PBEsol+U+V (U and V by linear response) gives FeTi2O2(PO4)2 (space group P21/c) (element: Fe) a maximum local magnetic moment (PBEsol+U+V) of 3.47 μB.